One impact of a neutral 25 eV Ar atom on silicon (100) (clean p(2×2) buckled-dimer starting surface, added fluorine coverage 8.5 nm⁻²) (incident along the surface normal, aim point 0.1 Å from the topmost Si, trajectory 0.78 Å from F (1.4 Å above the top) and 0.10 Å from a top Si, T = 0 K, depth measured down from the topmost host atom (negative above)) was studied in r²SCAN molecular dynamics (remark: one trajectory, not a mean), where its projectile kinetic energy E_k at time 1.2 fs equals 25.01 eV, its projectile kinetic energy E_k at time 7.1 fs equals 24.86 eV, its projectile kinetic energy E_k at time 13 fs equals 23.19 eV, its projectile kinetic energy E_k at time 20.4 fs equals 13.63 eV, its projectile kinetic energy E_k at time 30.6 fs equals 6.09 eV and its projectile kinetic energy E_k at time 52.7 fs equals 0.46 eV.
Within BEEF-vdW on rev-vdW-DF2 geometries, an ordered monolayer of the amine C18H39N (R-NH2 → RNH2*, R = octadecyl) on bare WC(0001), ending in W (remark: not checked against measurements; a small difference, which magnifies errors) is found to have a reaction energy ΔE_r per molecule inserted into the monolayer (from 3.90 to 4.55 molecules/nm², negative if downhill) of -1.7 eV and a reaction energy ΔE_r per molecule inserted into the monolayer (from 4.55 to 5.47 molecules/nm², negative if downhill) of -1.9 eV.
An ordered monolayer of the phosphonic acid C11H26NO3P (R-PO(OH)2 → RPO3H* + ½ H2, R = 11-aminoundecyl) on uncoated RuAl(110) substrate (3.99 × 10¹⁴ molecules/cm², 1 per cell) was studied in rev-vdW-DF2 (remark: this kind of calculation missed its lab check; r2SCAN+rVV10's magnetism here may be an artefact; such changes were mostly too negative), where its coating-induced work function change equals -2.04 eV.
the gas-phase formation of Ta(CH₃)Cl₂F₂ and CH₄ from Ta(CH₃)₂Cl₂F and HF by protonolysis was studied in ωB97M-V//ωB97X-D3(BJ) (remark: this method missed its lab check on transition metals' reaction enthalpies), where its reaction enthalpy ΔH_r (298 K) equals -178.4 kJ mol⁻¹, its ΔG_r at 1 bar and 100 °C equals -178.0 kJ mol⁻¹, its ΔG_r at 1 bar and 200 °C equals -177.5 kJ mol⁻¹, its ΔG_r at 1 bar and 300 °C equals -176.7 kJ mol⁻¹ and its ΔG_r at 1 bar and 400 °C equals -175.7 kJ mol⁻¹.
Within DFT-r2SCAN, the point defect Teᵢ in cadmium telluride (charge +2, atom: Te with 3 Te at 2.80 to 3.04 Å and 3 Cd at 3.14 to 3.28 Å, part of the defect) (remark: metastable, as the same atoms form a lower defect) is found to have a ground-state partial charge on tellurium from Bader analysis of 0.00 e.
Within DFT-r2SCAN, an O atom (bonded to 3 In and 1 Ga; 2.46 Å from the defect) at an O vacancy (charge 0; the missing O was bonded to 2 In and 2 Ga; nearest metals Ga at 1.5 Å, Ga at 1.7 Å, In at 2.5 Å, In at 2.7 Å and In at 3.6 Å) in a-InGaO (In:Ga = 3:1) (remark: not checked against measurements; a learned potential made the glass; with the core hole its sign may differ) is found to have an O 1s binding energy shift in the initial-state approximation, relative to the O mean in the pristine film of 0.32 eV and an initial-state O 1s core-level binding energy shift relative to the same atom in the defect-free structure of -0.02 eV.
the aqueous conversion of [Pb(C2H4NO2)(OH)(H2O)] (distorted seesaw, singlet, ligand bound by 1 amine N and 1 carboxyl O) to [Pb(C2H4NO2)(OH)(H2O)2] (seesaw, singlet, ligand bound by 1 carboxyl O) (balanced by liquid water; ligand, in any protonation state: glycinate) was studied in ωB97M-V/SMD//B3LYP-D4 with no outer waters (remark: not checked against measurements), where its ΔG°(25 °C) equals 30.9 kJ mol⁻¹.
Interstitial H next to interstitial H in theta-Al2O3 in C2/m (charge -1, spin 1/2, about C1 symmetry, nucleus: H with 2 Al at 1.62 to 1.63 Å, part of the defect, 2.18 Å from the atom with the most spin) was studied in r²SCAN on HSE06 geometries (remark: this charge is never the stable one), where its isotropic ¹H HFCC a_iso equals -0.70 MHz, its axial component b of the ¹H hyperfine tensor (with A∥ = a + 2b) equals 3.95 MHz and its net spin within the atom's Voronoi cell equals -0.001 electrons.
Within r²SCAN with semicore states, an O atom (bonded to 2 Ga at 1.77 to 1.79 Å) in a-InGaO (In:Ga = 1:5) (defect-free quenched configuration #4) (remark: such values missed their lab check; a learned potential made the glass) is found to have a ¹⁷O quadrupolar coupling constant C_Q of 5.12 MHz.
The reaction Si-O + H2 → Si-H + H-O of one molecule with one Si-O bond in densified vitreous SiO₂ (one bond chosen as representative, 1.62 Å long, coordination 4 O at the attacked Si and 2 Si at the leaving O, angle at that O 137°) was studied in transition-state theory on r²SCAN+rVV10 (remark: not checked against measurements; the glass is a bond-switching model; no tunnelling or back reaction), where its log10(A/s⁻¹) at 900 °C (ZPE term included in A) equals 11.8.
Ti(CH3)2Cp2 adsorbed on Si-terminated C54-TiSi2(111) precovered with 7.7 CH3 per nm² (1.82 nm² cell) was studied in rev-vdW-DF2 (remark: this method missed its lab check on clean surfaces; the surface itself rearranges), where its ΔE_ads (negative for stable adsorption) equals -0.58 eV and its change in adsorption energy relative to the clean surface (positive = weaker binding) equals 0.10 eV.
Within r²SCAN+rVV10, Zn-Hf codoped zincblende Al₀.₆₇Sc₀.₃₃N with 4.17% and 4.17% of the cations replaced, respectively (zero pressure, one Al₂₈Sc₁₆Hf₂Zn₂N₄₈ SQS) is found to have a volume per cation of 23.74 Å3.
An N atom (bonded to 3 Si at 1.71 to 1.78 Å; 3.2 Å from the defect's centre; 0.8 Å into the amorphous SiO2 from the interface) at an N vacancy with added Cl (charge 0; 1.9 Å into the amorphous SiO2 from the interface) in a stack of SiO₂/Si₃N₄ was studied in DFT-HSE06 (remark: one small model of the interface; atoms move off their sites), where its ground-state IAO charge of N equals -1.11 e.
Within DFT-r2SCAN, zirconium in P6₃/mmc (sheared along [1̄21̄0] on (101̄0), cell otherwise free to relax) is found to have a min. Zr-Zr distance at max. stress (neighbors defined at zero strain) of 3.16 Å and a longest Zr–Zr bond length at peak stress (bonds as defined in the unstrained crystal) of 3.40 Å.
the reaction Hf(NH3)Cp2* → Hf(NH3)(Cp)* + (Cp)* on Hf/N-terminated HfN(100) was studied in RPBE//rev-vdW-DF2 (remark: this method puts whole depositions too far uphill), where its energy of reaction with all species adsorbed separately equals -0.28 eV.
Within rev-vdW-DF2, H abstraction from CH₃CH(CH₃)OH* forming CH₃CH(CH₂)OH* and H* on Mo(110) functionalized with 2.3 acac per nm² (1.75 nm² cell, acac: acetylacetonate) (remark: this method missed its lab check on clean surfaces' barriers; the layer has a lower arrangement that the search missed) is found to have a barrier height from the adsorbed reactant to the transition state of 0.85 eV.
Within harmonic transition-state theory on optB88-vdW//rev-vdW-DF2, the reaction NiCp2* → Ni(cyclo[CCHCHCHCH])(Cp)* + H* on Ni/Si-terminated NiSi(111) precovered with 5.2 Cl per nm² (cell cross-section 1.54 nm^2) (remark: the same calculation in rev-vdW-DF2 missed its lab check on clean surfaces' barriers; the layer rearranges into a higher form than its reference, and a lower one may exist; the search may have missed a lower arrangement of the layer; may be too fast, as any rise to the separated fragments isn't counted) is found to have a log10 of the rate constant of the forward reaction in s⁻¹ at 200 °C of 3.3, a log10 of the rate constant of the forward reaction in s⁻¹ at 300 °C of 5.2 and a log10 of the rate constant of the forward reaction in s⁻¹ at 400 °C of 6.4.
Within r²SCAN+rVV10, a polar Pca2_1 Hf₀.₅Zr₀.₅O₂(001) slab between the (110) faces of two molybdenum electrodes shorted together (8 cation planes thick, ordered alloy, bcc Mo strained to fit the film, abrupt single-domain model, polarization counted from cubic fluorite, with Nb in place of the metal of the electrode's first plane at its top interface, polarized away from the top interface, at the interface that the polarization points toward) (remark: not checked against measurements) is found to have a number of contacts per unit area between film O and electrode Mo atoms of 11.4 per nm², a shortest distance from a film oxygen atom to an electrode molybdenum atom of 2.12 Å, a mean interfacial bond length between film O and electrode Mo of 2.18 Å, a number of contacts per unit area between film Zr and electrode Mo atoms of 13.9 per nm², a shortest distance from a film zirconium atom to an electrode molybdenum atom of 2.79 Å and a mean interfacial bond length between film Zr and electrode Mo of 3.17 Å.
An O atom (bonded to 2 In and 2 Zn; to 2 In and 3 Zn without the defect; 2.95 Å from the defect) at interstitial H (charge +1; as a hydroxyl; nearest metals Zn at 2.2 Å, In at 2.5 Å, In at 2.7 Å, Zn at 2.8 Å and Zn at 2.9 Å) in a-InZnO (In:Zn = 1:2) was studied in DFT-r2SCAN (remark: not checked against measurements; a learned potential made the glass; without the cell's charged background, about 0.2 eV higher per unit of positive charge; with the core hole its sign may differ), where its O 1s binding energy shift in the initial-state approximation, relative to the O mean in the pristine film equals -0.13 eV and its initial-state O 1s core-level binding energy shift relative to the same atom in the defect-free structure equals -0.02 eV.
a free-standing (112) film of 8 cation layers cut from tetragonal (P42/nmc) HfO2 (indexed on a 3.6 × 3.6 × 5.2 Å cell, at +3% biaxial strain, bare) was studied in r²SCAN+rVV10 (remark: not checked against measurements; it may have no barrier to the lower form; only metastable), where its surface stress component parallel to the 5.19 Å lattice vector (positive = tensile) equals -5.48 N/m, its surface stress in the in-plane direction orthogonal to the 5.19 Å edge of the surface cell (positive values tensile) equals 1.20 N/m and its magnitude of the surface shear stress along the 5.19 Å cell edge equals 0.03 N/m.
Within harmonic transition-state theory on RPBE//rev-vdW-DF2, Cp–SiI bond breaking, cyclo[CH(SiI)CHCHCHCH]* → (Cp)* + SiI*, on Mo/Si-terminated tetragonal MoSi₂ (110) (remark: the saddle has no imaginary mode on a rigid slab; the barrier may be too low, as DFT didn't follow the whole path; a much lower path may exist) is found to have a log10 of the rate constant of the forward reaction in s⁻¹ at 200 °C of 6.0, a log10 of the rate constant of the forward reaction in s⁻¹ at 300 °C of 7.5, a log10 of the rate constant of the forward reaction in s⁻¹ at 400 °C of 8.5 and a base-10 logarithm of the per-site reverse rate constant in s⁻¹ at 300 °C and unit coverages of 8.4.
An O atom (bonded to 2 Ga and 1 Zn; 3.64 Å from the defect) at interstitial H (charge -1; as H on metal; nearest metals Zn at 1.6 Å, Zn at 1.7 Å, Ga at 3.3 Å, Zn at 3.4 Å and Zn at 3.5 Å) in a-GaZnO (Ga:Zn = 1:5) was studied in DFT-r2SCAN (remark: such values missed their lab check; a learned potential made the glass; usually not the lowest form at this charge; includes a lasting rearrangement of the glass; the sign means little, as η is near 1), where its ¹⁷O quadrupolar coupling constant C_Q equals -5.29 MHz and its quadrupolar asymmetry parameter η_Q equals 0.90.
The etch step (*Ge)3GeF + H2O(g) → (*Ge)3Ge(OH) + HF(g) (H2O replacing F) on Ge(111) terminated with one F per outermost Ge atom (1.25 nm^2 surface supercell) was studied in r²SCAN+rVV10, where its new Ge–O bond length in the product equals 1.77 Å.
The point defect Rh_Ti in titanium nitride in Fm3̄m was studied in DFT-r2SCAN, where its Bader charge on Rh equals 0.65 e, its magnetic moment on the Rh atom equals 1.18 μ_B, its trace of the relaxation volume tensor equals 3.0 Å3 and its minimum Rh-N distance equals 2.22 Å.